Computed values

| compound | space group | case | functional | remark | result |
|---|---|---|---|---|---|
| β-plumbous oxide | Pbcm, No. 57 | (100) surface | HSE06, as a correction to r2SCAN+rVV10 | - | HSE06-calculated ionization energy (IE) 5.20 eV; depth of the HSE06 conduction band minimum below the vacuum level 2.26 eV |
| NaSrAg intermetallic | Cmcm, No. 63 | - | r²SCAN | - | density ρ 3.51 g cm⁻³; energy relative to the most stable decomposition products 22 meV atom⁻¹; E_coh 2.08 eV atom⁻¹; N(EF) 0.50 per eV per atom |
| zinc silicon diphosphide (ZnSiP2) | Pca21, No. 29 | - | the study of doping limits (r2SCAN, against HSE06's band edges) | - | p-type pinning energy relative to the VBM -0.08 eV; n-type Fermi-level pinning position below the conduction band edge 0.14 eV; higher of the two doping limits, each measured into the gap from its band edge 0.14 eV |
| BaSr4Sc10Zr10Sb10S5 | I4/m, No. 87 | - | r²SCAN | - | total magnetic moment per atom 0.00 μB/atom |
| aluminum chromium selenide (Al8Cr7Se20) | R3m, No. 160 | - | r2SCAN+rVV10 | the magnetic order is undecided | largest local moment 3.51 Bohr magnetons; Js 0.38 T; absolute value of the spin polarization at EF 100 %; energetic preference for ferromagnetism over the lowest-lying alternative ordering 0.0 meV per magnetic atom |
| Ag2BeSiSeS3 | Pc, No. 7 | - | HSE06 | - | calculated minimum vertical gap between the valence and conduction bands 3.28 eV |
| aluminum antimonide (AlSb3) | P63mc, No. 186 | - | HSE06 | - | calculated minimum vertical gap between the valence and conduction bands 1.21 eV; calculated fundamental gap including spin–orbit effects 1.03 eV |
| V3W2Pb2 intermetallic | I4/mmm, No. 139 | - | r²SCAN | - | E_f 0.13 eV atom⁻¹ |
| yttrium tungsten oxide (Y2W2O7) | I41/a, No. 88 | - | r2SCAN+U | - | calculated band gap 1.19 eV |
| CaHf2SnS6 | P21/m | - | HSE06 | - | calculated band gap 1.63 eV |
| actinium aluminum nitride (AcAl2N3) | Cmc21, No. 36 | - | r²SCAN | - | atomic volume 13.6 Å^3/atom |
| nickel bismuth antimonide (Ni2BiSb) | P-6m2, No. 187 | - | r²SCAN | - | E_f -0.11 eV atom⁻¹ |
| calcium zirconium trioxide (CaZrO3) | R3c, No. 161 | - | r²SCAN | - | calculated minimum vertical gap between the valence and conduction bands 5.07 eV |
| Ag15CuBe8Ge8O32 | I-4, No. 82 | - | HSE06 | - | calculated band gap 1.21 eV |
| AgSc2Te3 | C2/m | - | r²SCAN | - | E_f -1.00 eV atom⁻¹ |
| LaOs intermetallic | P63/mmc, No. 194 | (11-20) surface | LDA | - | surface energy γ 1.31 J/m² |
| AlIrI2Br4 | P-1, No. 2 | Be on the Al site (BeAl) | the study of a defect (r2SCAN+rVV10, against HSE06's band edges, with one trapped carrier's self-interaction removed) | - | dopant E_form (mid-gap Fermi level) 0.63 eV |
| barium yttrium copper oxide (Ba2YCu3O6) | P4/mmm, No. 123 | - | r²SCAN | - | shear modulus μ 46 GPa; modulus of elasticity 119 GPa |
| ScHf2N2S2 | R-3m, No. 166 | (0001) surface, slab: large | r²SCAN | - | *CO adsorption energy ΔE from r2SCAN -2.32 eV |
| ScO(OH) | I4/m | - | r2SCAN+rVV10 | - | shear modulus μ 23 GPa; modulus of elasticity 64 GPa |
| strontium zirconium tungsten nitride (SrZrW2N6) | C2/c, No. 15 | - | HSE06 | - | total magnetic moment per atom 0.00 μB/atom |
| TiPt8 intermetallic | I4/mmm, No. 139 | (211) surface | r²SCAN | - | workfunction 5.01 eV |
| Ga4Sb3Se4 | P312, No. 149 | - | optB86b-vdW | - | E_f -0.35 eV atom⁻¹ |
| NaCl-type stannous telluride | - | - | r2SCAN+rVV10 | - | N(EF) 0.002 per eV per atom |